Task: estimate the optB88-vdW//rev-vdW-DF2 result for NH$_2$CH$_2$CH$_2$N adsorbed on NiAl(110) exposing both Al and Ni atoms (remark: the same calculation in rev-vdW-DF2 missed its lab check).
Answer: formation energy (against NH3(g), CH4(g) and H2(g)) 1.11 eV

Q: What does r2SCAN give for interstitial H near the interface of amorphous HfO2 on amorphous InGaZn4O7 (1.8 Å into the amorphous HfO2 from interface 1, bonded to 1 O at charge +1, bonded to 1 Ga + 1 Zn at charge -1, Fermi level at the VBM of amorphous InGaZn4O7, against H2 molecules) (remark: one site in one model; its depth differs with its charge; not checked against measurements)?
A: The formation energy (charge -1) is 2.68 eV.

Task: estimate the rev-vdW-DF2 result for CH$_3$O on the (211) surface of rhodium (remark: this method missed its lab check).
Answer: formation energy (against CH4(g), H2O(g) and H2(g)) 0.40 eV

Q: What does optB88-vdW//rev-vdW-DF2 give for Mo(cyclo[CCHCHCHCH])Cp adsorbed on Si-terminated Mo5Si3(110) (remark: the same calculation in rev-vdW-DF2 missed its lab check)?
A: The formation energy (against Mo(s), CH4(g) and H2(g)) is 9.62 eV.

Q: What does r2SCAN give for Cl interstitial in amorphous In-Ga-O (In:Ga = 1:5) (site average, E$_F$ at the conduction-band edge, referenced to ½Cl$_2$) (remark: a learned potential made the glass; not checked against measurements)?
A: The formation energy (charge -1) is -0.81 eV.

Task: estimate the RPBE//rev-vdW-DF2 result for cyclo[CCHCHCHCHCH] adsorbed on Mo/N-terminated β-Mo2N(001) (remark: the same calculation in rev-vdW-DF2 missed its lab check).
Answer: formation energy (against CH4(g) and H2(g)) 6.91 eV

Task: estimate the rev-vdW-DF2 result for PH* on mixed Ru/Si-terminated RuSi(110) (CsCl structure) (remark: this method missed its lab check).
Answer: formation energy (against PH3(g) and H2(g)) -0.90 eV

Task: estimate the HSE06 result for V_O defect in the interface region of a-HfO$_2$ on a-InGa$_3$Zn$_2$O$_8$ (5.0 Å from interface 2 in a-InGa$_3$Zn$_2$O$_8$, coordinated by 2 Ga and 1 In, E$_F$ at the a-InGa$_3$Zn$_2$O$_8$ VBM, chemical potential referenced to O$_2$ molecules) (remark: one site in one model; not checked against measurements).
Answer: formation energy (charge 0) 3.83 eV

Q: What does rev-vdW-DF2 give for CH$_2$CH$_2$OH on the (110) surface of molybdenum (remark: this method missed its lab check)?
A: The formation energy (against CH4(g), H2O(g) and H2(g)) is 0.90 eV.

Task: estimate the r2SCAN+rVV10//rev-vdW-DF2 result for Rh(CH3C(O)CC(CH3)O)(acac)2 adsorbed on Al/Rh-terminated RhAl(110) (acac: acetylacetonate) (remark: the same calculation in rev-vdW-DF2 missed its lab check; the surface itself rearranges; close to its periodic image, so may depend on the cell's size).
Answer: formation energy (against Rh(s), CH4(g), H2O(g) and H2(g)) 15.39 eV

Q: What does rev-vdW-DF2 give for SiFI adsorbed on Si-terminated ZrSi2(021) (axes c < a < b) (remark: this method missed its lab check)?
A: The formation energy (against HF(g), SiH4(g), HI(g) and H2(g)) is -2.89 eV.

Task: estimate the rev-vdW-DF2 result for Ir(cyclo[C(CHCH3)CHCHCHCH]) adsorbed on Ir(111) precovered with 5.8 O per nm² (simulation cell of 1.03 nm² in the surface plane) (remark: this method missed its lab check on clean surfaces).
Answer: formation energy (against Ir(s), CH4(g) and H2(g)) 6.95 eV and change in adsorption energy from the clean surface (positive if weaker) 0.49 eV

Task: estimate the HSE06 result for Cl interstitial in amorphous In-Zn-O (In:Zn = 2:1) (site average, E$_F$ at the conduction-band edge, referenced to ½Cl$_2$) (remark: a learned potential made the glass; not checked against measurements).
Answer: formation energy (charge -1) -0.41 eV

Q: What does DD-PBE0 give for the N-for-O substitution in amorphous Ga-Zn oxide with 2 Ga to every 1 Zn (at an O site originally bonded to Ga at 1.94 Å, Zn at 1.97 Å, Zn at 1.98 Å, Ga at 2.13 Å, Fermi level at the conduction band minimum, against ½N2 and ½O2) (remark: a learned potential made the glass; not checked against measurements, and a related check on crystals missed; one site in one model)?
A: The formation energy (charge +1) is 7.25 eV and the formation energy (charge -1) is 2.25 eV.

Q: What does rev-vdW-DF2 give for adsorbed Ni(PF$_3$)$_2$ on the Ni-terminated (100) surface of δ-Ni$_2$Si (axis convention b < a < c) (remark: this method missed its lab check; some starts fell apart, so it may be short-lived)?
A: The formation energy (against Ni(s), HF(g), PH3(g) and H2(g)) is -5.05 eV.

Task: estimate the optB88-vdW//rev-vdW-DF2 result for CH2CHC(C)O adsorbed on Ru(10-15) (remark: the same calculation in rev-vdW-DF2 missed its lab check).
Answer: formation energy (against CH4(g), H2O(g) and H2(g)) 2.87 eV

Task: estimate the HSE06 result for the H2O/2OH defect from one additional water molecule in amorphous In-Ga-Zn-O (cation composition 3:1:1) (at a site beside a void where it rests at charge 0 as two hydroxyls, with O bonded to In at 2.20 Å, In at 2.21 Å, In at 2.42 Å, and O bonded to Ga at 1.88 Å, In at 2.16 Å, Fermi level at the conduction band minimum, against water vapour) (remark: a learned potential made the glass; not checked against measurements, and a related check on crystals missed; without dispersion; one site in one model).
Answer: formation energy (charge 0) -1.02 eV

Task: estimate the rev-vdW-DF2 result for CoH(tmeda)Cl adsorbed on Co(0001) (tmeda: tetramethylethylenediamine) (remark: this method missed its lab check; some starts fell apart, so it may be short-lived).
Answer: formation energy (against Co(s), CH4(g), NH3(g), HCl(g) and H2(g)) 2.84 eV

Q: What does RPBE//rev-vdW-DF2 give for CH2N adsorbed on Al-terminated γ-TiAl(110) (remark: the same calculation in rev-vdW-DF2 missed its lab check)?
A: The formation energy (against CH4(g), NH3(g) and H2(g)) is 1.15 eV.

Task: estimate the r2SCAN+rVV10//rev-vdW-DF2 result for CH$_2$CHCHN(CH$_2$)CH$_2$ surface species on a NiSi$_2$(111) slab with silicon termination (remark: the same calculation in rev-vdW-DF2 missed its lab check).
Answer: formation energy (against CH4(g), NH3(g) and H2(g)) 5.46 eV

Task: estimate the DD-PBE0 result for the F-for-O substitution in amorphous In-Zn oxide with 1 In to every 2 Zn (former O site (originally 3 × Zn at 1.92/1.99/2.08 Å, 1 × In at 2.10 Å), E$_F$ at CB edge, vs. 1/2 F$_2$ and 1/2 O$_2$) (remark: a learned potential made the glass; not checked against measurements; one site in one model).
Answer: formation energy (charge -1) 0.63 eV

Q: What does rev-vdW-DF2 give for CH3C(C)O adsorbed on Si-terminated MnP-type RhSi(011) (axes b < a < c) (remark: this method missed its lab check)?
A: The formation energy (against CH4(g), H2O(g) and H2(g)) is 3.12 eV.

Task: estimate the rev-vdW-DF2 result for SiCH3 adsorbed on Ni(111) (remark: this method missed its lab check).
Answer: formation energy (against CH4(g), SiH4(g) and H2(g)) -1.19 eV

Q: What does r2SCAN+rVV10//rev-vdW-DF2 give for SiH$_3$SiHSiH$_3$/MoSi$_2$(10$\bar{1}$1) (hexagonal phase, Si termination) (remark: the same calculation in rev-vdW-DF2 missed its lab check; some starts fell apart, so it may be short-lived)?
A: The formation energy (against SiH4(g) and H2(g)) is -1.14 eV.

Task: estimate the RPBE//rev-vdW-DF2 result for Pt(CH2)(CH3)2Cp adsorbed on Si-terminated PtSi(011) (axes b < a < c) (remark: the same calculation in rev-vdW-DF2 missed its lab check).
Answer: formation energy (against Pt(s), CH4(g) and H2(g)) 9.28 eV

Task: estimate the optB88-vdW//rev-vdW-DF2 result for SiClI* on Si-terminated TiSi$_2$(021) (C49 phase, cell with a < c < b) (remark: the same calculation in rev-vdW-DF2 missed its lab check).
Answer: formation energy (against HCl(g), SiH4(g), HI(g) and H2(g)) -2.38 eV

Task: estimate the HSE06 result for F at an interstitial site in amorphous In-Ga-Zn oxide (In:Ga:Zn = 2:3:1 at. ratio) (fluoride site at q = -1, bond lengths F–Ga 1.99 Å and F–In 2.10 Å, E$_F$ at the CBM, referenced to ½F$_2$) (remark: a learned potential made the glass; not checked against measurements; one site in one model).
Answer: formation energy (charge -1) -2.94 eV

Q: What does optB88-vdW//rev-vdW-DF2 give for NH2 adsorbed on Cu(111) (remark: the same calculation in rev-vdW-DF2 missed its lab check)?
A: The formation energy (against NH3(g) and H2(g)) is 0.05 eV.

Task: estimate the r2SCAN+rVV10//rev-vdW-DF2 result for Ir(PF3)2 adsorbed on Si-terminated IrSi(011) (axes b < a < c) (remark: the same calculation in rev-vdW-DF2 missed its lab check).
Answer: formation energy (against Ir(s), HF(g), PH3(g) and H2(g)) -6.49 eV

Q: What does optB88-vdW//rev-vdW-DF2 give for Ti(CH$_3$NCH$_2$)(N(CH$_3$)$_2$) on Al$_3$Ti(110), Al termination (remark: the same calculation in rev-vdW-DF2 missed its lab check; the program warned about an electronic state)?
A: The formation energy (against Ti(s), CH4(g), NH3(g) and H2(g)) is 1.45 eV.

Q: What does HSE06 give for an interstitial N2 molecule in amorphous In-Ga-Zn oxide (In:Ga:Zn = 5:1:6) (at a site beside a void where it rests at charge 0 as an N2 molecule, with N bonded to Zn at 2.42 Å, and N bonded to Zn at 2.31 Å, Fermi level at the conduction band minimum, against N2 gas) (remark: a learned potential made the glass; not checked against measurements; without dispersion; one site in one model)?
A: The formation energy (charge 0) is 1.61 eV.

Task: estimate the r2SCAN result for (N$_2$)_i in a-InGaZnO$_4$ (site next to a void, relaxing at q = 0 to an N$_2$ molecule with no N–metal bonds, Fermi level at the CBM, referenced to gas-phase N$_2$) (remark: a learned potential made the glass; not checked against measurements; without dispersion; one site in one model; includes a lasting rearrangement of the glass).
Answer: formation energy (charge 0) 1.10 eV